Simulation summary

compound; system; theory; remark; thermodynamic threshold energy at 0 K [eV]
gas-phase dissociative ionization e⁻ + nBuSH → CH2CH2SH + C2H5⁺ + 2 e⁻; parent molecule: 1-butanethiol; B2GP-PLYP-D3(BJ)//ωB97X-D3(BJ); not checked against measurements; 11.67
gas-phase dissociative electron attachment e⁻ + Cu(acac) → Cu + acac⁻; acac: acetylacetonato; B2GP-PLYP-D3(BJ)//ωB97X-D3(BJ); not checked against measurements; 0.72
the gas-phase dissociative ionization e⁻ + CoOF2 → CoOF⁺ + F + 2 e⁻; -; CCSD(T)//ωB97X-D3(BJ); "not checked against measurements; some of this molecule's thresholds have a large triples correction; a ground state's spin is unsure"; 14.47
the gas-phase dissociative electron attachment e⁻ + Ir(Me-amd)(C2H4) → Ir(C2H4) + Me-amd⁻; Me-amd: N,N'-dimethylacetamidinato; PBE0-D3(BJ)//ωB97X-D3(BJ); not checked against measurements; 2.03
Cl atom elimination from MnO3Cl upon gas-phase electron capture to leave the MnO3⁻ anion; -; CCSD(T)//ωB97X-D3(BJ); "not checked against measurements; some of this molecule's thresholds have a large triples correction"; -0.79
gas-phase dissociative ionization e⁻ + TiCl2(NEt2) → TiCl2 + NEt2⁺ (rearranged) + 2 e⁻; -; ωB97M-V//ωB97X-D3(BJ); not checked against measurements; 8.39
H atom elimination from CH2SH upon gas-phase electron capture to leave the HSCH⁻ anion; parent molecule: sulfanylmethyl radical; CCSD(T)//ωB97X-D3(BJ); not checked against measurements; 3.29
the gas-phase ion-pair formation e⁻ + SiH → Si⁺ + H⁻ + e⁻; -; B2GP-PLYP-D3(BJ)//ωB97X-D3(BJ); not checked against measurements; 10.48
gas-phase dissociative ionization e⁻ + CoCp(N2) → Co(N2) + Cp⁺ + 2 e⁻; -; PBE0-D3(BJ)//ωB97X-D3(BJ); "not checked against measurements; a ground state's spin is unsure"; 11.94
the gas-phase ion-pair formation e⁻ + GaHCl2 → GaHCl⁺ + Cl⁻ + e⁻; -; r2SCAN-D4//ωB97X-D3(BJ); not checked against measurements; 8.39
gas-phase dissociative ionization e⁻ + triazole → C2H2N3⁺ (SMILES C1=NC=N[N]1) + H + 2 e⁻; parent molecule: 1,2,4-triazole; ωB97M-V//ωB97X-D3(BJ); a ground state's spin is unsure; 14.87
gas-phase dissociative ionization e⁻ + BH2(vinyl) → BH2 + C2H3⁺ + 2 e⁻; -; B2GP-PLYP-D3(BJ)//ωB97X-D3(BJ); not checked against measurements; 13.54
the gas-phase dissociative ionization e⁻ + BMe2Et → BMe2 + C2H5⁺ + 2 e⁻; -; B2GP-PLYP-D3(BJ)//ωB97X-D3(BJ); not checked against measurements; 12.24
gas-phase dissociative ionization e⁻ + InMe(vinyl) → In(vinyl) + CH3⁺ + 2 e⁻; -; CCSD(T)//ωB97X-D3(BJ); not checked against measurements; 10.81
the gas-phase dissociative electron attachment e⁻ + Me-amd → CH3NCNCH3 + CH3⁻; parent molecule: the neutral radical of the N,N'-dimethylacetamidinato ligand; B2GP-PLYP-D3(BJ)//ωB97X-D3(BJ); not checked against measurements; 0.93
the gas-phase ion-pair formation e⁻ + CH3CF2CH3 → CH3CF2⁺ + CH3⁻ + e⁻; parent molecule: 2,2-difluoropropane; ωB97M-V//ωB97X-D3(BJ); not checked against measurements; 11.66
electron-impact cracking of SnFCl2 gas to SnCl2⁺ + F + 2e⁻; -; PBE0-D3(BJ)//ωB97X-D3(BJ); not checked against measurements; 12.68
gas-phase dissociative electron attachment e⁻ + Ru(dmbd)(CO)3 → Ru(dmbd)(CO)2⁻ + CO; dmbd: 2,3-dimethylbutadiene; B2GP-PLYP-D3(BJ)//ωB97X-D3(BJ); not checked against measurements; 0.62
electron-impact ion-pair formation from gas-phase TaFCl2 giving TaFCl⁺ and Cl⁻; -; r2SCAN-D4//ωB97X-D3(BJ); "not checked against measurements; a ground state's spin is unsure"; 9.23
gas-phase reaction e + SnH3Br → SnH3 + Br⁺ + 2e; -; PBE0-D3(BJ)//ωB97X-D3(BJ); not checked against measurements; 15.14
H atom elimination from SiH2 upon gas-phase electron capture to leave the SiH⁻ anion; -; r2SCAN-D4//ωB97X-D3(BJ); not checked against measurements; 1.65
Br atom elimination from CHClBr upon gas-phase electron capture to leave the CHCl⁻ anion; -; ωB97M-V//ωB97X-D3(BJ); not checked against measurements; 1.69
the gas-phase dissociative electron attachment e⁻ + InMe2(NC4H8) → InMe2 + NC4H8⁻; ligand: pyrrolidino; r2SCAN-D4//ωB97X-D3(BJ); not checked against measurements; 1.91
gas-phase dissociative ionization e⁻ + Ta(NtBu)(NH2)3 → Ta(NtBu)(NH2)2⁺ + NH2 + 2 e⁻; -; B2GP-PLYP-D3(BJ)//ωB97X-D3(BJ); not checked against measurements; 10.61
dissociative electron attachment to gas-phase MnI(CO)3 producing MnI(CO)2⁻ and CO; -; B2GP-PLYP-D3(BJ)//ωB97X-D3(BJ); "not checked against measurements; the double hybrid and the other functionals disagree; a ground state's spin is unsure"; 0.09
gas-phase reaction e + SnHI2 → SnHI + I⁺ + 2e; -; r2SCAN-D4//ωB97X-D3(BJ); not checked against measurements; 11.93
gas-phase reaction e + SiBr2I2 → SiBrI2 + Br⁺ + 2e; -; ωB97M-V//ωB97X-D3(BJ); not checked against measurements; 15.34
electron-impact ion-pair formation from gas-phase MoCl(CO) giving Mo(CO)⁺ and Cl⁻; -; r2SCAN-D4//ωB97X-D3(BJ); not checked against measurements; 7.87
electron-impact cracking of RuF(CO)4 gas to Ru(CO)4⁺ + F + 2e⁻; -; r2SCAN-D4//ωB97X-D3(BJ); not checked against measurements; 11.31
gas-phase ion-pair formation e⁻ + SiH3Et → SiH2Et⁺ + H⁻ + e⁻; -; CCSD(T)//ωB97X-D3(BJ); not checked against measurements; 10.30
the gas-phase dissociative ionization e⁻ + GeCl3(OMe) → GeCl2(OMe) + Cl⁺ + 2 e⁻; -; ωB97M-V//ωB97X-D3(BJ); not checked against measurements; 16.86
electron-impact cracking of BBr2I gas to BBrI⁺ + Br + 2e⁻; -; PBE0-D3(BJ)//ωB97X-D3(BJ); not checked against measurements; 11.19